Q: What does HISS give for BiInTe2(11-20) (space group R3m) (13.1 Å slab)?
A: The calculated band gap E_g is 1.11 eV.

Q: What does r2SCAN give for AgScSe2(100) (space group P212121) (9.9 Å slab)?
A: The calculated band gap E_g is 1.20 eV.

Q: What does HSE06 give for Sn2TeSeO10 (space group C2)?
A: The mass per unit volume is 4.691 g/cm3, the average nearest-neighbour interatomic distance is 1.780 angstrom, the length of lattice vector a is 7.041 angstrom, the b-axis length is 9.132 angstrom, the lattice parameter c is 7.258 angstrom and the angle β between the conventional lattice vectors a and c is 113.6 °.

Task: estimate the PBEsol result for Ga3InP3As (space group R3m).
Answer: formation energy from the elements -0.30 eV atom⁻¹

Q: What does r2SCAN give for an Au-for-W substitution (Au_W) in WO3 (space group P-421m) (x_Au = 25%)?
A: The length of lattice vector a is 7.562 angstrom, the lattice parameter c is 3.915 angstrom, the mean dopant–neighbour distance over the 6 closest atoms is 1.965 angstrom and the ΔV_atom/V_atom is 0.337 %.

Q: What does r2SCAN give for a vanadium-for-Co substitution in AlFeCo2 (space group Fm-3m) (sublattice concentration 1/16) (remark: doubtful)?
A: The substitution energy is 0.74 eV.

Q: What does PBE0 give for Ga3AlPAs2Sb (space group P1) (remark: doubtful: it includes the strain energy of another functional's geometry)?
A: The ΔE_mix vs. I-4 Ga4PAs2Sb and I-4 Al4PAs2Sb is 2.082 meV per atom.

Q: What does SevenNet-0 (machine-learned potential) give for Ni3AgAl4 (space group R3m)?
A: The bulk modulus K is 106 GPa.

Task: estimate the r2SCAN result for a neutral In-on-Al antisite (site 3 of 6) in InAl6P4As3 (space group R3m) (42-atom cell, from the pure elements).
Answer: formation energy 0.60 eV

Task: estimate the PET-OMAD-S (machine-learned potential) result for Bi2SnBa2(100) (space group P4/mbm) (8.4 Å slab) (remark: doubtful: the cells may differ in a second way, such as a distortion that only some of them made, so their differences needn't come from the stated change).
Answer: E_surf 0.41 J/m^2

Task: estimate the HSE06 result for CuNi(10-11) (space group R-3m) (6.4 Å slab).
Answer: calculated band gap E_g 0.00 eV

Task: estimate the r2SCAN+rVV10 result for a Sc-for-Nb substitution (Sc_Nb) in TaNb2VO8 (space group P2/m) (sublattice concentration 1/4).
Answer: electronic DOS in a window of about ±0.4 eV centered on the Fermi energy 0.237 states/eV per atom, spin polarization ratio near the Fermi energy 66.77 %, net spin magnetisation per cell 5.982 Bohr magnetons and highest spin magnetic moment among all atomic sites 1.812 Bohr magnetons

Task: estimate the N12 result for F substituting for N (site 2 of 4) in Zr7C3N4 (space group Cm) (1 in 12).
Answer: electronic DOS in a window of about ±0.4 eV centered on the Fermi energy 0.259 states/eV per atom

Task: estimate the optB88-vdW result for a Nb-for-Y substitution (Nb_Y) in ScYO3 (space group Pnma) (x_Nb = 25%).
Answer: calculated widest gap in the density of states around E_F 3.132 eV and calculated electronic gap between occupied and empty levels 0.367 eV
As measured, ScYO3 (amorphous) has a band gap of 6.0 eV (film).

Q: What does r2SCAN give for AgLa2Si3 (space group P-6m2)?
A: The length of lattice vector a is 4.258 angstrom and the lattice parameter c is 8.710 angstrom.

Q: What does optPBE-vdW give for Pd2LaSrAs2 (space group Imm2)?
A: The formation energy from the elements is -1.13 eV atom⁻¹.

Task: estimate the r2SCAN result for a Hf-for-Ti substitution (Hf_Ti) (site 5 of 5) in VTi7Si8 (space group Pmmm) (x_Hf = 7.14%).
Answer: electronic DOS in a window of about ±0.4 eV centered on the Fermi energy 0.588 states/eV per atom

Task: estimate the r2SCAN result for the (101) surface of HfTi3Mn2 (space group P4/mmm) (8.6 Å film) (remark: doubtful).
Answer: E_surf 1.62 J/m^2

Task: estimate the HSE06 result for a neutral W interstitial (W_i) in MoW2Se2Te4 (space group P-6m2) (36 atoms per supercell) (remark: doubtful: the moment doesn't fit the electron count, so bands are partly filled on this k-mesh).
Answer: calculated electronic gap between occupied and empty levels 0.000 eV, net spin magnetisation per cell 1 Bohr magnetons and highest spin magnetic moment among all atomic sites 0.202 Bohr magnetons

Q: What does SevenNet-0 (machine-learned potential) give for an Ir-for-Pt substitution (Ir_Pt) in sudovikovite (PtSe2) (sublattice concentration 1/18) (remark: doubtful: it includes the strain energy of another functional's geometry)?
A: The substitution energy is 0.30 eV.

Q: What does PBEsol give for Rh2SmGe2(100) (space group I4/mmm) (4.1 Å slab)?
A: The average nearest-neighbour interatomic distance is 2.505 angstrom, the film thickness t from the outermost nuclear positions is 2.496 angstrom and the minimum distance between any two atoms is 2.387 angstrom.

Q: What does HSEsol give for ZnHg2STe2(100) (space group I-4m2) (8.7 Å slab)?
A: The ionization potential (IP) is 5.54 eV.

Q: What does WC give for the (001) surface of orthorhombic LaYO3 (space group Pnma) (5.8 Å film)?
A: The calculated E_g^dir is 3.506 eV.

Task: estimate the HSE06 result for neutral antisite Se on the Ga sublattice (Se_Ga) in a sheet of GaNi5Se2 (32-atom cell, chemical potentials of the pure elements) (remark: doubtful: it includes the strain energy of another functional's geometry).
Answer: formation energy 1.99 eV